Computed values

trigonal Cu<sub>3</sub>Mg (P-3m1, #164) (pressurized to 2 GPa) was studied in LDA, where its a-axis length equals 2.642 Å, its lattice parameter c equals 8.144 Å, its crystal density equals 7.248 g/cm^3, its mean NN distance equals 2.502 Å and its mean Mg-site bond distance (CN = 12) equals 2.637 Å.
Within GGA-PBE, tetragonal Co<sub>4</sub>SiSb<sub>2</sub> (I4/mcm, #140) is found to have an a-axis length of 9.322 Å and a lattice parameter c of 4.588 Å.
Within GGA-PBE, monoclinic GaAl<sub>3</sub>P<sub>2</sub>As<sub>2</sub> (Pm, #6) is found to have an a-axis length of 5.609 Å, a b-axis lattice constant of 3.975 Å, a lattice parameter c of 7.955 Å, a crystal density of 3.393 g/cm^3, a mean NN distance of 2.405 Å and a β (conventional cell) of 90.03 degrees.
BP (P63/mmc) (at 3 GPa) was studied in rev-vdW-DF2, where its a-axis length equals 3.193 Å, its lattice parameter c equals 6.649 Å, its crystal density equals 2.364 g/cm^3, its mean NN distance equals 1.844 Å and its mean P-site bond distance (CN = 3) equals 1.844 Å. When BP (F-43m) at ambient pressure is measured, the density is 2.971 g/cm³.
monoclinic WMoO<sub>6</sub> (P2<sub>1</sub>/m, #11) was studied in rev-vdW-DF2, where its a-axis length equals 3.840 Å, its b-axis lattice constant equals 3.738 Å, its lattice parameter c equals 14.20 Å, its crystal density equals 6.120 g/cm^3, its mean NN distance equals 1.788 Å and its β (conventional cell) equals 90.30 degrees.
Within PBE+D3(BJ), TaWAs2Cl2 (P-6m2) (at 2 GPa) is found to have an a-axis length of 3.002 Å, a lattice parameter c of 13.67 Å, a crystal density of 9.115 g/cm^3, a mean NN distance of 2.616 Å, a minimum distance from W to its nearest neighbors of 2.525 Å and a distance from tungsten to the furthest atom in its first coordination sphere of 2.525 Å.
Within GGA-PBEsol, AgAu3O2 (R-3m) (+0.75% biaxial strain in the (0001) plane) is found to have an a-axis length of 6.041 Å, a lattice parameter c of 9.859 Å, a crystal density of 11.68 g/cm^3, a mean NN distance of 2.062 Å, a minimum distance from Ag to its nearest neighbors of 2.263 Å and a distance from silver to the furthest atom in its first coordination sphere of 2.263 Å.
orthorhombic HgPNI<sub>2</sub> (Amm2, #38) was studied in rev-vdW-DF2, where its a-axis length equals 4.004 Å, its lattice parameter c equals 7.110 Å, its crystal density equals 5.271 g/cm^3, its mean NN distance equals 2.243 Å, its minimum distance from I to its nearest neighbors equals 3.014 Å and its distance from iodine to the furthest atom in its first coordination sphere equals 3.014 Å.
Within PBE+D3(BJ), W3MoS2Se6 (P3m1) is found to have an a-axis length of 3.247 Å, a lattice parameter c of 25.21 Å, a crystal density of 8.551 g/cm^3, a mean NN distance of 2.493 Å, a minimum distance from W to its nearest neighbors of 2.419 Å and a distance from tungsten to the furthest atom in its first coordination sphere of 2.538 Å.
Mo4S5Se3 (Pm) (-1.6% biaxial strain in the (001) plane) was studied in PBE+D3(BJ), where its a-axis length equals 5.440 Å, its b-axis lattice constant equals 3.145 Å, its lattice parameter c equals 12.44 Å, its crystal density equals 6.094 g/cm^3, its mean NN distance equals 2.418 Å and its minimum distance from Se to its nearest neighbors equals 2.509 Å.
Within GGA-PBE, tetragonal TiSi<sub>2</sub>C<sub>3</sub> (I-4m2, #119) (-2% isotropic strain within the (001) plane) is found to have an a-axis length of 3.101 Å, a lattice parameter c of 13.89 Å, a crystal density of 3.482 g/cm^3, a mean NN distance of 1.911 Å, a minimum distance from Ti to its nearest neighbors of 2.018 Å and a distance from titanium to the furthest atom in its first coordination sphere of 2.018 Å.
TaMo2N3 (P-6m2) (-1% uniaxial strain along [0001]) was studied in GGA-PBEsol, where its a-axis length equals 2.862 Å, its lattice parameter c equals 16.93 Å, its crystal density equals 11.47 g/cm^3, its mean NN distance equals 2.166 Å, its minimum distance from N to its nearest neighbors equals 2.148 Å and its distance from nitrogen to the furthest atom in its first coordination sphere equals 2.205 Å.
Within GGA-PBEsol, tetragonal Pb<sub>2</sub>ZrTiO<sub>6</sub> (I4mm, #107) is found to have an a-axis length of 5.669 Å, a lattice parameter c of 8.297 Å, a crystal density of 8.090 g/cm^3 and a mean NN distance of 2.051 Å.
rock-salt HfC (Fm-3m, #225) was studied in GGA-PBEsol, where its a-axis length equals 4.605 Å, its crystal density equals 12.96 g/cm^3, its mean NN distance equals 2.303 Å and its minimum distance from Hf to any other atom equals 2.303 Å. Experiment gives it a = 4.64 Å and a density of 12.67 g/cm³ (rock salt, theoretical density).
Mn2GeMoO7 (Cm) was studied in GGA-PBEsol, where its a-axis length equals 6.526 Å, its b-axis lattice constant equals 8.716 Å, its lattice parameter c equals 5.071 Å, its crystal density equals 4.605 g/cm^3, its mean NN distance equals 1.823 Å and its β (conventional cell) equals 102.5 degrees.
trigonal Mg<sub>4</sub>H<sub>2</sub>O<sub>5</sub> (P-3m1, #164) (+1.5% [1-100] uniaxial strain) was studied in PBE+D3(BJ), where its a-axis length equals 3.060 Å, its lattice parameter c equals 11.90 Å, its crystal density equals 3.113 g/cm^3, its mean NN distance equals 1.694 Å, its minimum distance from Mg to its nearest neighbors equals 2.050 Å and its distance from magnesium to the furthest atom in its first coordination sphere equals 2.160 Å.